{"compound": "clean m-ZrO₂(-111)", "system": "Al atom (bonded to 2 C and Cl, and to O of the surface) of intact adsorbed AlMe2Cl, coverage 0.75 per nm²", "method": "r²SCAN+rVV10", "shortest Al–C bond length [Å]": 1.94, "maximum bond distance r_max(Al–C) [Å]": 2.01, "r(Al-Cl) [Å]": 2.30, "bond length between adsorbate Al and surface O [Å]": 1.76, "vertical offset Δz from the highest non-H atom of the pre-adsorption surface [Å]": 1.6}